At the r2SCAN level, CuGeP2 (110) in No. 122 (5.6 Å thick) shows a mean NN distance of 2.245 Å, a distance between the top and bottom atomic planes of the slab of 4.125 Å and a shortest interatomic distance of 2.211 Å.
At the r2SCAN level, Pd2HfSr (110) in No. 123 (9.6 Å thick) shows a mean NN distance of 2.805 Å, a distance between the top and bottom atomic planes of the slab of 8.376 Å and a shortest interatomic distance of 2.635 Å.
According to r2SCAN, AlZnIr2 (110) in No. 225 (12.7 Å thick) has a mean NN distance of 2.566 Å, a distance between the top and bottom atomic planes of the slab of 10.99 Å and a shortest interatomic distance of 2.525 Å.
According to PBEsol, the (100) surface of Hf2CrSi2 in P4/mbm (12.8 Å film) has a mean NN distance of 2.516 Å, a distance between the top and bottom atomic planes of the slab of 11.67 Å and a shortest interatomic distance of 2.401 Å.
According to PBEsol, a (110)-oriented film of CaBa2TeO6 (~12 Å thick, outermost O replaced by Se) has a mean NN distance of 2.185 Å, an out-of-plane distance between the outermost atoms of 13.43 Å and a distance from a substituted site to the nearest host atom in the film of 2.849 Å.
According to r2SCAN, NaCl-type CeO (001) (7.4 Å thick) has a mean NN distance of 2.436 Å, a distance between the top and bottom atomic planes of the slab of 5.106 Å and a shortest interatomic distance of 2.385 Å.
At the r2SCAN level, Pd8SbTe2 (100) in No. 12 (21.4 Å thick) shows a mean NN distance of 2.680 Å, a distance between the top and bottom atomic planes of the slab of 20.31 Å and a shortest interatomic distance of 2.597 Å.
According to r2SCAN, RuNb7 (100) in No. 139 (11.4 Å thick) has a mean NN distance of 2.743 Å, a distance between the top and bottom atomic planes of the slab of 9.184 Å and a shortest interatomic distance of 2.605 Å.
At the PBEsol level, MgCaSi2P4 (100) in No. 82 (12.6 Å thick) shows a mean NN distance of 2.329 Å, a distance between the top and bottom atomic planes of the slab of 12.40 Å and a shortest interatomic distance of 2.163 Å.
At the r2SCAN level, Sc5GeTe4 (100) in No. 87 (4.6 Å thick) shows a mean NN distance of 2.767 Å, a distance between the top and bottom atomic planes of the slab of 4.202 Å and a shortest interatomic distance of 2.683 Å.
At the PBEsol level, Au3V (110) in No. 129 (6.6 Å thick) shows a mean NN distance of 2.661 Å, a distance between the top and bottom atomic planes of the slab of 4.475 Å and a shortest interatomic distance of 2.409 Å.
According to r2SCAN, the (100) surface of WRh2Cu in I4/mmm (5.8 Å film) has a mean NN distance of 2.574 Å, a distance between the top and bottom atomic planes of the slab of 3.922 Å and a shortest interatomic distance of 2.550 Å.
At the HSE06 level, ZnBeSe2 (100) in No. 31 (9.5 Å thick) shows a mean NN distance of 2.252 Å, a distance between the top and bottom atomic planes of the slab of 8.150 Å and a shortest interatomic distance of 2.152 Å.
At the HSE06 level, Al4CdSb4S (11-20) in No. 160 (4.3 Å thick) shows a mean NN distance of 2.520 Å, a distance between the top and bottom atomic planes of the slab of 2.851 Å and a shortest interatomic distance of 2.210 Å.
At the PBEsol level, the (111) surface of SmTl3 in Pm-3m (8.2 Å film) shows a mean NN distance of 3.315 Å, a distance between the top and bottom atomic planes of the slab of 5.533 Å and a shortest interatomic distance of 3.270 Å.
At the r2SCAN level, the (11-20) surface of layered LiRhO2 in R-3m (7.6 Å film) shows a mean NN distance of 2.011 Å, a distance between the top and bottom atomic planes of the slab of 6.085 Å and a shortest interatomic distance of 1.963 Å.